Calculated properties

Task: estimate the SevenNet-0 (machine-learned potential) result for a Ni-for-Ir substitution in MoIr3 (P6_3/mmc, No. 194) (1 out of 18).
Answer: substitution energy 0.51 eV